[HISS] theta-Al₂O₃, N substituting for O, 3-fold Al-coordinated O site, mean distance 1.83 Å, total magnetic moment 0 μB for q = +3 and 1 μB for q = +2 (remark: it has rearranged away from the named sites; the same atoms are lower as another defect; a lower electronic state was found; such values missed their lab check): vertical PL energy, conduction band electron captured by the defect at q = +3 = 1.15 eV, vertical hole photoionization energy of the defect in charge state +3 = 6.69 eV
[ωB97M-V/C-PCM//B3LYP-D4] aqueous oxidation of the Si-Sb bond of SiH2(OH)-SbH2 (a cluster model of antimony-doped silicon) by H2O2 with F⁻, extra explicit H2O: 3, etchant: 1 M and preassociated, oxidation: multistep (remark: this method missed its lab check; the vibrations don't confirm a saddle): ΔG‡(TS2) with respect to the separated reactants for Si–Sb bond scission at 25 °C = 39.4 kJ/mol
[HSE06 hybrid DFT] Ba,W-codoped polar orthorhombic HfO₂ (Pca2₁) with 6.25% Ba and 6.25% W on the cation sites, stress-free, one Hf₂₈Ba₂W₂O₆₄ SQS, monodomain, 1 = long axis, 3 = polarization direction with fluorite as the nonpolar reference (remark: not checked against measurements): C44 = 74 GPa, C55 = 46 GPa, C66 = 82 GPa
[HSE06 hybrid DFT] hexagonal GaN, Sc substituting for Ga next to a N monovacancy, charge +2, spin 1/2, about Cs symmetry, nucleus: N with 4 Ga at 1.90 to 1.98 Å, 3.73 Å from the atom with the most spin, mean of 4 alike: ¹⁴N isotropic hyperfine coupling constant = 5.82 MHz, dipolar hyperfine coupling T of ¹⁴N (A∥ = A_iso + 2T) = 1.77 MHz, ¹⁴N quadrupole coupling constant e²qQ/h = 0.73 MHz, asymmetry parameter of the electric-field-gradient (EFG) tensor = 0.59, net spin within the atom's Voronoi cell = 0.034 electrons, Ns↑ − Ns↓ in the atom's PAW sphere = 0.002 electrons
[HSE06 on r²SCAN+rVV10 geometries] wurtzite Zn0.67Mg0.33O with Ca on 16.7% of the cation sites, stress-free, one quasi-random Zn24Mg16Ca8O48 cell, lowest unconstrained path found for polarization reversal in 48 formula units (remark: not checked against measurements; its saddle is one of uniform reversal): transition-state energy for polarization switching, relative to the initial polar state = 36.0 meV per formula unit
[rev-vdW-DF2] HCl on δ-Ni₂Si(100) in the b < a < c setting, Ni-terminated, precovered with SiCl (9.6 nm⁻²), supercell area of 1.05 nm²: q_ads (Bader) = -0.01 e, change in surface work function after adsorption = 0.24 eV, highest harmonic vibrational frequency of the adsorbate = 2767 cm-1
[G0W0@ωB97X-D3(BJ)//ωB97X-D3(BJ)] gaseous SiF(NMe2)2, name: bis(dimethylamido)fluorosilicon (remark: not checked against measurements): electron binding energy of occupied level 13, numbered downward from the highest with degenerate levels taken together = 15.7 eV, electron binding energy of occupied level 14, numbered downward from the highest with degenerate levels taken together = 15.8 eV, electron binding energy of occupied level 15, numbered downward from the highest with degenerate levels taken together = 16.5 eV, electron binding energy of occupied level 16, numbered downward from the highest with degenerate levels taken together = 16.5 eV, electron binding energy of occupied level 17, numbered downward from the highest with degenerate levels taken together = 17.7 eV, electron binding energy of occupied level 18, numbered downward from the highest with degenerate levels taken together = 17.9 eV
[CCSD(T) with measured sublimation enthalpies and rev-vdW-DF2's formation energy of the solid] reaction Cu(hfac)(vtms)(g) + [AlI3]2(g) + 2 H2(g) → CuAl(s) + Al(hfac)I2(g) + vtms(g) + 4 HI(g), hfac: hexafluoroacetylacetonate, vtms: vinyltrimethylsilane, SiC5H12: heat of reaction at 298 K (ΔH) = 2.78 eV
[PBE0-D3(BJ)/SMD//B3LYP-D4] NH₂OH + GeH(GeH₃)₃ → GeH(GeH₃)₂(ONH₂) + GeH₄ (in water), 1 M undissociated species in pure water, implicit solvent only (remark: checked against only a few measurements): free energy of reaction ΔGr (T = 25 °C) = 31.3 kJ/mol
[RPBE//rev-vdW-DF2] *C₂H₄ → *CH₂CH + *H on NiAl(100) (Al-terminated): forward activation barrier from the adsorbed reactant = 1.42 eV, transition-state energy referenced to the vapor-phase reactant = 0.17 eV
[r2SCAN meta-GGA] amorphous In-Ga-Zn oxide (In:Ga:Zn = 3:2:1), O atom (bonded to 2 In and 1 Ga; 2.82 Å from the defect) at interstitial H (charge -1; as H on metal; nearest metals Zn at 1.7 Å, In at 1.8 Å, In at 2.6 Å, In at 3.3 Å and Ga at 3.7 Å) (remark: such values missed their lab check; a learned potential made the glass; usually not the lowest form at this charge): ¹⁷O QCC (C_Q) = 4.78 MHz, EFG tensor asymmetry = 0.51
[r²SCAN+rVV10] bare β-Ga2O3(010), reaction Ga* + 3 HCl(g) + N2H4(g) → Ga vacancy holding 3 H + GaCl3(N2H4)(g) at a top Ga atom (originally bonded to 3 O), 1.37 nm² cell (remark: not checked against measurements; the surface is metastable, as it has a lower form): overall reaction energy per removed atom = -5.50 eV
[RPBE//rev-vdW-DF2] the reaction Si2Cl6* → 2 SiCl3* on Ni/Si-terminated NiSi(111) precovered with 1.9 acac per nm², 1.54 nm² cell, acac: acetylacetonate (remark: DFT didn't follow the whole path; further bonds break past the saddle; the reactant is unbound in this method, so this means little): forward activation barrier from the adsorbed reactant = 2.77 eV
[r²SCAN ΔSCF on HSE06 geometries] SiO₂ on (001)-oriented Si, O atom (bonded to 2 Si at 1.60 to 1.73 Å with an angle of 137°; 3.7 Å from the defect's centre; 0.2 Å into the amorphous SiO2 from the interface) at a regular Si-Si bond with added H (charge -1; 0.3 Å into the amorphous SiO2 from the interface) in a stack (remark: atoms' shifts narrowly missed their lab check; one small model of the interface; the passivant doesn't stay bonded at the defect): O 1s core-level shift relative to the same atom in the defect-free structure = -1.23 eV
[RPBE//rev-vdW-DF2] AlI₃* → AlI₂* + I* on Al/Ir-terminated IrAl(110) with 2.9 preadsorbed PF₃ per nm², supercell area of 1.02 nm² (remark: an adsorbed state may be short-lived; the saddle has no imaginary mode on a rigid slab; the layer rearranges into a higher form than its reference, and a lower one may exist): forward activation barrier from the adsorbed reactant = 0.17 eV
[PBE0-D3(BJ)/SMD//B3LYP-D4 with 12 explicit outer waters] complexation equilibrium [GaBr(H₂O)₅]²⁺ + Br⁻ ⇌ [GaBr₂(H₂O)₄]⁺ + H₂O in water (remark: the same calculation in ωB97M-V/SMD missed its lab check; the method's mean absolute error on like measurements is 3.3 log units): binding constant expressed as log10 K at 25 °C = -3.8
[r²SCAN ΔSCF] 4H-SiC, B substituting for C next to Sc substituting for Si, 4H polytype, charge 0, on the C site with 4 Si at 1.88 to 1.90 Å and the Si site with 4 C at 1.88 to 1.89 Å, atom: B with 3 Si at 1.91 to 1.96 Å and 1 Sc at 2.22 Å, part of the defect (remark: such values missed their lab check, which had only other elements): initial-state contribution to the B 1s core-level shift relative to substitutional B on the Si site in charge state -1 = -0.51 eV
[rev-vdW-DF2] transition state for O diffusion into the Si-terminated tetragonal MoSi₂(112) surface, 9.7×10¹⁴ O atoms/cm² adlayer (8 per cell), weakest-bound atom, others on the surface, between most stable sites at ≤ 2.15 Å and 2.15–4.3 Å depth (remark: the layer reconstructs the surface, and other reconstructions may be lower): z(O) − z(top atoms of clean surface) = -2.05 Å, nearest-neighbor O–Si distance = 1.68 Å, nearest-neighbor O–Mo distance = 2.08 Å, minimum separation between this O and the remaining O adatoms = 3.11 Å, O Bader charge = -1.57 e
[transition-state theory with Eckart tunneling on r²SCAN-D4//ωB97X-D3(BJ)] bimolecular gas-phase exchange PtF₆ + In(CH₃)₃ → Pt(CH₃)F₅ + In(CH₃)₂F (remark: not checked against measurements; in ωB97M-V at 300 °C it's limited by collisions, so only an upper bound; one step's saddle wasn't found in DFT; overstated, as the saddle lies below the reactants; the pair may be trapped as a complex; strong spin-orbit coupling is left out): log10 of the high-pressure-limit rate constant (cm³ molecule⁻¹ s⁻¹) at 100 °C = -9.7, log10 of the high-pressure-limit rate constant (cm³ molecule⁻¹ s⁻¹) at 200 °C = -9.6, log10 of the high-pressure-limit rate constant (cm³ molecule⁻¹ s⁻¹) at 300 °C = -9.6, log10 of the high-pressure-limit rate constant (cm³ molecule⁻¹ s⁻¹) at 400 °C = -9.5
[rev-vdW-DF2] α-cristobalite SiO2(101) with 4.9 single silanols per nm², band of the Si-O stretch of OH bonded to Si (the higher in wavenumber of 2 such; one mode per cell) at the reacting site after the step O-Ru(EtCp)* + N2H4 → O-Ru(NHNH2)* + EtCpH (earlier: Ru(EtCp)(dmpd) binds at O-H and loses dmpd as Hdmpd; dmpd = 2,4-dimethylpentadienyl), 1.6 nm² cell (remark: such values missed their lab check in r2SCAN+rVV10; the product may have lower forms): ν̃_harm = 958 cm-1
[r²SCAN on r²SCAN+rVV10 geometries] Gd in place of Zr at the 180° domain wall on (100) in polar orthorhombic (Pca21) ZrO2, with the tetragonal pattern kept and the polar layers in register, charge -1, defect at (0, 0, 0) of the non-polar parent's cell, one defect per 51 Å² of wall (remark: not checked against measurements; the fixed cell favours places midway through a step; uncorrected for its images' field, which can attract the wall): binding energy between defect and domain wall, Eb > 0 for attraction = 0.086 eV
[DFT (PBEsol)] a 4-atom Nb cluster on bare wurtzite ZnO(10-10), lowest form found, unreacted with the surface (remark: the same calculation in r2SCAN+rVV10 missed its lab check; rests on an intact structure that is metastable against reacting with the surface; the flat form isn't level): average adatom–adatom binding energy per atom of the cluster, isolated-adatom reference (positive = attractive) = 1.70 eV, reaction energy for cluster(N) → cluster(N−1) + isolated adatom, all adsorbed = 1.39 eV, E/atom above the bulk metal = 2.08 eV
[r²SCAN+rVV10] wurtzite AlN(0001) sandwiched between short-circuited Ru(0001) electrodes, 8 cation planes thick, hcp Ru strained to fit the film, abrupt single-domain model, with 1/3 H added for each outermost cation at its top interface, polarized away from the top interface, at the interface that the polarization points away from (remark: not checked against measurements): distance along the interface normal from the film's last cations to the 1st electrode layer = 2.67 Å, interface-plane rumpling on the electrode side = 0.06 Å, areal Bader charge density of the nearer half of the electrode = 3.52 e/nm², average atoms-in-molecules (AIM) charge q(H) of the film's outermost hydrogen = -0.18 e, average atoms-in-molecules (AIM) charge q(N) of the film's outermost nitrogen = -2.07 e, largest outward offset of the film's H from its terminal cation layer = 2.02 Å
[DD-RSH-CAM] Si₂CN₄ (space group No. 41), Mg substituting for C: trap level Et − Ev (+3/+2) = 2.63 eV, trap depth Ec − Et (+3/+2) = 4.83 eV, trap level Et − Ev (−1/−2) = 4.44 eV, trap depth Ec − Et (−1/−2) = 3.02 eV